{"formula": "scandium orthoniobate", "sg": "No. 30", "xc": "r2SCAN+U", "density [g/cm³]": 4.78, "energy above competing phases [meV/atom]": 14}
{"formula": "PdNiRb2F6", "sg": "No. 139", "xc": "r2SCAN+U", "density [g/cm³]": 5.10, "energy above competing phases [meV/atom]": 2}
{"formula": "wurtzite AlSb", "sg": "P63mc", "experimental value": "AlSb (F-43m): cohesive energy = 3.6 eV per atom; AlSb (zincblende, F-43m): density = 4.2 g/cm³", "xc": "PBE", "density [g/cm³]": 4.10, "energy above competing phases [meV/atom]": 7, "cohesive energy [eV/atom]": 3.23}
{"formula": "VMnB8", "sg": "P21212", "xc": "PBE", "density [g/cm³]": 4.28, "energy above competing phases [meV/atom]": 49, "cohesive energy [eV/atom]": 6.25, "states at Fermi level [per eV per atom]": 0.20}
{"formula": "Zn2CoAs", "sg": "No. 136", "xc": "r2SCAN", "density [g/cm³]": 7.09, "energy above competing phases [meV/atom]": 146, "cohesive energy [eV/atom]": 2.64, "states at Fermi level [per eV per atom]": 0.28}
{"formula": "Sn4Cu9Sr", "sg": "No. 140", "xc": "r2SCAN", "density [g/cm³]": 8.18, "energy above competing phases [meV/atom]": -13, "cohesive energy [eV/atom]": 3.71, "states at Fermi level [per eV per atom]": 0.18}
{"formula": "Ba2AsF", "sg": "No. 59", "xc": "r2SCAN", "density [g/cm³]": 4.80, "energy above competing phases [meV/atom]": 33, "cohesive energy [eV/atom]": 4.33}
{"formula": "IrSeI", "sg": "No. 216", "xc": "r2SCAN+D4", "density [g/cm³]": 8.21}
{"formula": "InPt2HfY", "sg": "No. 136", "xc": "r2SCAN", "density [g/cm³]": 12.61, "energy above competing phases [meV/atom]": 79, "cohesive energy [eV/atom]": 5.93, "states at Fermi level [per eV per atom]": 0.59}
{"formula": "MnLaGe2", "sg": "No. 119", "xc": "r2SCAN", "density [g/cm³]": 6.61, "energy above competing phases [meV/atom]": 9, "cohesive energy [eV/atom]": 4.41, "states at Fermi level [per eV per atom]": 0.44}
{"formula": "CrTlCs2F6", "sg": "No. 225", "xc": "r2SCAN+U", "density [g/cm³]": 5.48}
{"formula": "PtLi", "sg": "No. 198", "xc": "PBE", "density [g/cm³]": 12.37, "energy above competing phases [meV/atom]": 239, "cohesive energy [eV/atom]": 3.95, "states at Fermi level [per eV per atom]": 0.72}
{"formula": "NaH2PO4·H2O", "sg": "Pna21", "experimental value": "density = 2.04 g/cm³ (293 to 298 K)", "xc": "r2SCAN", "density [g/cm³]": 2.11, "energy above competing phases [meV/atom]": 1, "cohesive energy [eV/atom]": 4.23}
{"formula": "MnLiGeF7", "sg": "No. 143", "xc": "r2SCAN+rVV10", "density [g/cm³]": 3.99, "cohesive energy [eV/atom]": 4.42}
{"formula": "NiFeF6", "sg": "P-1", "xc": "r2SCAN+U", "density [g/cm³]": 4.08, "states at Fermi level [per eV per atom]": 0.083}
{"formula": "NiLi3SbO5", "sg": "No. 2", "xc": "r2SCAN+U", "density [g/cm³]": 4.98, "energy above competing phases [meV/atom]": 8}